1. Be2SeS (I-42d, no. 122), interstitial Se (Se_i): r2SCAN with HSE06 band edges transition level above valence band (+2/+1) 0.40 eV, transition level above valence band (+1/0) 0.59 eV, transition level above valence band (0/-2) 3.47 eV, transition level below conduction band (0/-2) 0.22 eV
2. K2Hg2CdSe4 (C2/m, no. 12): r2SCAN+rVV10 field gradient Vzz (Hg) 26.0 ×10²¹ V/m², field gradient's asymmetry (Hg) 0.47
3. SrRu2O6 (P-31m, no. 162): r2SCAN + spin-orbit coupling orbital moments (spins along c, Ru) -0.010 μB, orbital moments (spins along [1 −1 0], Ru) -0.013 μB
4. HfCo2Au (P4/mmm, no. 123), 197Au Mössbauer spectrum: r2SCAN meta-GGA quadrupole splitting (Au) 0.04 mm/s, field gradient Vzz (Au) 0.37 ×10²¹ V/m², field gradient's asymmetry (Au) 0.00
5. AsTeSe3 (P21/m, no. 11): HSE06 + spin-orbit coupling undoped Seebeck coefficient with scattering by density of states (300 K) -1 μV/K, undoped Seebeck coefficient with scattering by density of states (600 K) 2 μV/K, undoped Seebeck coefficient with scattering by density of states (900 K) 6 μV/K
6. Ba6In5N (R-3c, no. 167): r2SCAN meta-GGA energy above hull 0.0 meV/atom, cohesive energy 3.05 eV/atom, states at Fermi level 0.27 per eV per atom, unenhanced Sommerfeld coefficient 7.7 mJ/(mol K²)
7. La4Ga2N (C2/m, no. 12): r2SCAN meta-GGA field gradient's asymmetry (Ga) 0.29, field gradient Vzz (N) 0.21 ×10²¹ V/m², field gradient's asymmetry (N) 0.81
8. Ba2CaAu2 (P4/mbm, no. 127): r2SCAN meta-GGA field gradient Vzz (Au) -9.34 ×10²¹ V/m², field gradient's asymmetry (Au) 0.42, quadrupole coupling size (Au) 124 MHz, highest NQR line (Au) 63.6 MHz
9. CsCuHgS2 (P2/c, no. 13): r2SCAN+rVV10 field gradient Vzz (Hg) -18.5 ×10²¹ V/m², field gradient's asymmetry (Hg) 0.50, quadrupole coupling size (Hg) 173 MHz, highest NQR line (Hg) 90.0 MHz
10. amorphous La20Al20O60, Ag interstitial (Ag_i), arithmetic mean over sites: r2SCAN meta-GGA (remark: the same calculation in HSE06 failed its lab check; a learned potential made the glass) transition level above valence band (+3/+2) 0.31 eV, transition level above valence band (+3/+1) 0.29 eV
11. PdS2/BiTeI vdW heterojunction: r2SCAN+rVV10 with HSE06 band edges electron barrier from the lower sheet into the upper 1.374 eV
12. R-3 TiNb3O6(11-20) on Fm-3m PbTe(100): r2SCAN+rVV10 with HSE06 band edges (remark: this method missed its lab check) conduction offset (film less substrate) 0.29 eV
13. BiInTe2 (R3m, no. 160), Mn dopant on a Bi site (Mn_Bi), Δμ at the growth limit of lowest defect ΔHf: r2SCAN+rVV10 with HSE06 band edges (remark: further charges may be stable; The perfect crystal gains by a distortion that a defect or a carrier set off in another calculation, so it is probably unstable at 0 K, and these numbers are for the undistorted form) formation energy with Fermi level in mid gap -0.11 eV
14. MgZr2Co3 (P4/mmm, no. 123): r2SCAN + spin-orbit coupling orbital moments (spins along c, Zr) -0.005 μB
15. CdS (cadmium(II) sulfide) (R3m, no. 160): r2SCAN+rVV10 rms displacement at 298 K (Cd, c) 0.144 Å, rms displacement at 298 K (Cd, perpendicular to c) 0.137 Å, rms displacement at 298 K (S, c) 0.128 Å, rms displacement at 298 K (S, perpendicular to c) 0.124 Å
16. Ni5Rh2 (C2/c, no. 15): r2SCAN + spin-orbit coupling orbital moments (spins along b, Rh) 0.067 μB, orbital moments (spins along [403], Rh) 0.067 μB
17. wurtzite beryllia (P63mc, no. 186), Li dopant on a Be site neighboring a Li dopant on a Be site (Li_Be–Li_Be): HSE06 hybrid DFT binding energy (positive if they attract) (between neutral defects) 0.49 eV
18. amorphous Zn20Sn20O60, Mn dopant on a Sn site (Mn_Sn): HSE06 hybrid DFT (remark: this method failed its lab check; a learned potential made the glass) standard deviation over sites of the transition level above valence band (0/-1) 0.27 eV
19. Ca8PdAu2 (Cm, no. 8), 197Au Mössbauer spectrum: r2SCAN meta-GGA quadrupole splitting (Au) -1.87 mm/s, field gradient Vzz (Au) -17.1 ×10²¹ V/m², field gradient's asymmetry (Au) 0.42
20. Ba4AsSe2 (Cmcm): r2SCAN+rVV10 electrons per atom (filled shells, Ba 5p) 6.0, band centre from the valence band top (filled shells, Ba 5p) -14.32 eV, electrons per atom (filled shells, As 4s) 1.8, band centre from the valence band top (filled shells, As 4s) -9.77 eV, electrons per atom (filled shells, As 4p) 4.9, band centre from the valence band top (filled shells, As 4p) -1.80 eV
21. Ir3PtB3 (R-3, no. 148): r2SCAN meta-GGA field gradient Vzz (Ir) 13.3 ×10²¹ V/m², field gradient's asymmetry (Ir) 0.61, quadrupole coupling size (Ir) 263 MHz, highest NQR line (Ir) 140 MHz, field gradient Vzz (Pt) 0.52 ×10²¹ V/m², field gradient's asymmetry (Pt) 0.00
22. tetragonal erbium pyrogermanate, interstitial O (O_i): r2SCAN with HSE06 band edges (remark: further charges may be stable) zero phonon line (electron capture at charge 0) 3.01 eV
23. CuNbS3 (Pnma, no. 62), Nb-on-Cu antisite defect (Nb_Cu), Δμ at the growth limit of lowest defect ΔHf: r2SCAN with HSE06 band edges (remark: further charges may be stable) formation energy with Fermi level at valence band top (charge +4) 0.48 eV
24. Sc3AuSi3 (Pnma, no. 62): r2SCAN meta-GGA field gradient Vzz (Au) 6.00 ×10²¹ V/m², field gradient's asymmetry (Au) 0.37, quadrupole coupling size (Au) 79.4 MHz, highest NQR line (Au) 40.6 MHz
25. Ba3Si2As4 (C2/c, no. 15), holes: r2SCAN + spin-orbit coupling (remark: The undoped crystal's own electrons and holes change the coefficient by 10 μV/K or more up to 10¹⁹ per cm³ at 900 K, and the second set's often at heavier doping and lower temperature too. Those values hang on the gap, and on giving electrons and holes the same relaxation time. r2SCAN usually makes a gap too narrow. HSE06 gives these bands a gap of 1.32 eV) Seebeck coefficient at 900 K (doping 1e+18 per cm³) 117 μV/K
26. Ni2Pd8Al (C2/m): r2SCAN + spin-orbit coupling magnetic anisotropy constant 0.18 MJ/m³, magnetic anisotropy energy 0.089 meV per magnetic atom, magnetic anisotropy field 1.8 T, magnetic hardness parameter 1.91, bound on the energy product 13 kJ/m³
27. Fe3(AsO4)2(O2)4 (P-1, no. 2): r2SCAN+U largest spin moment within a sphere 3.84 μB
28. Y2FePtC (P4/mmm): r2SCAN meta-GGA field gradient Vzz (Pt) 12.2 ×10²¹ V/m², field gradient's asymmetry (Pt) 0.00
29. t-lanthanum niobate, W dopant on a Nb site (W_Nb): DD-RSH-CAM transition level above valence band (0/-1) 5.78 eV, transition level below conduction band (0/-1) 1.27 eV
30. HfTiPt2 (Amm2, no. 38): r2SCAN meta-GGA field gradient Vzz (Hf) 1.99 ×10²¹ V/m², field gradient's asymmetry (Hf) 0.03, quadrupole coupling size (Hf) 162 MHz, highest NQR line (Hf) 34.8 MHz
31. VCrMn (I4mm, no. 107): r2SCAN + spin-orbit coupling magnetic anisotropy constant 0.0053 MJ/m³, magnetic anisotropy energy 0.0004 meV per magnetic atom
32. Sb2Te3 (antimony tritelluride) (C2/m, no. 12): r2SCAN + spin-orbit coupling (remark: The undoped crystal's own electrons and holes change the coefficient by 10 μV/K or more up to 10¹⁹ per cm³ at 600 K and up to 10²⁰ at 900 K, and the second set's often at heavier doping and lower temperature too. Those values, of which some even have their sign reversed, hang on the gap, and on giving electrons and holes the same relaxation time. r2SCAN usually makes a gap too narrow. HSE06 gives these bands a gap of 0.38 eV) undoped Seebeck coefficient (best conducting, 600 K) -10 μV/K, undoped Seebeck coefficient (best conducting, 900 K) -25 μV/K, undoped Seebeck coefficient (second, 600 K) -26 μV/K